First-principles data

Task: estimate the r2SCAN+rVV10 result for the (301) facet of orthorhombic FeTe2 (iron telluride) in No. 62 (spin polarization neglected).
Answer: surface energy 0.99 J m-2

Task: estimate the r2SCAN result for the (10-17) facet of rhombohedral Fe-Co-Sn compound Fe5Co4Sn in No. 166.
Answer: surface energy 2.26 J m-2

Task: estimate the r2SCAN result for the (100) surface of Be15SiB2C6 in Imm2.
Answer: surface energy 1.97 J m-2

Task: estimate the r2SCAN+rVV10 result for the (001) facet of tetragonal KTlBr4 (potassium thallium bromide) in No. 88.
Answer: surface energy 0.17 J m-2

Task: estimate the r2SCAN+rVV10 result for the (31-4) facet of monoclinic Na4CdO3 (sodium cadmium oxide) in No. 9 (remark: may be polar).
Answer: surface energy 0.70 J m-2

Task: estimate the r2SCAN result for the (310) surface of Ti2VGa in F-43m.
Answer: surface energy 1.87 J m-2

Task: estimate the r2SCAN result for the (311) facet of cubic Er-Mg-Co compound Er4MgCo in No. 216 (spin polarization neglected).
Answer: surface energy 1.19 J m-2

Task: estimate the r2SCAN result for the (10-10) surface of wurtzite LiBr in P63mc.
Answer: surface energy 0.20 J m-2

Q: What does r2SCAN give for the (102) facet of tetragonal Mn2Sr2OSe2F2 in No. 139?
A: The surface energy is 0.72 J m-2.

Task: estimate the r2SCAN result for the (001) facet of tetragonal TaAs (tantalum arsenide) in No. 109.
Answer: surface energy 2.32 J m-2

Task: estimate the r2SCAN result for the (100) facet of gamma-CuI (remark: may be polar).
Answer: surface energy 0.97 J m-2

Q: What does r2SCAN give for the (101) facet of tetragonal Be2GeO4 in No. 122?
A: The surface energy is 1.27 J m-2.

Task: estimate the r2SCAN result for the (0001) facet of hexagonal Mn3Ge.
Answer: surface energy 1.26 J m-2

Task: estimate the r2SCAN result for the (100) facet of tetragonal Mn-Pd-Pt compound MnPdPt in No. 123.
Answer: surface energy 1.89 J m-2

Task: estimate the r2SCAN result for the (010) facet of triclinic BiInO3 (bismuth indium oxide) in No. 2.
Answer: surface energy 0.54 J m-2

Q: What does r2SCAN give for the (001) facet of orthorhombic HBO2 in No. 19?
A: The surface energy is 0.35 J m-2.